According to our DFT code (r²SCAN, Freysoldt), Zr–VO–Al complex (threefold O site) in polar-phase HfO2 for Δμ(O) = −2 eV (remark: Fermi level 2 eV below the conduction edge) has a formation energy of the defect of 3.77 eV.
According to VASP (PBEsol, Makov-Payne), VO3 (threefold site) adjacent to Al in ZrO2 with Δμ(O) = −4 eV (remark: Fermi level 2 eV below the conduction edge) has a formation energy of the defect of 1.28 eV.